First-principles data

crystal & system & method & distance between B and its nearest neighbor Zn in the +1 charge state [Å] & distance between B and its nearest neighbor Se in the 0 charge state [Å] & distance between B and its nearest neighbor Se in the -1 charge state [Å] \\
\hline
sphalerite ZnSe & B interstitial defect & r²SCAN & 1.93 & 1.86 & 1.93 \\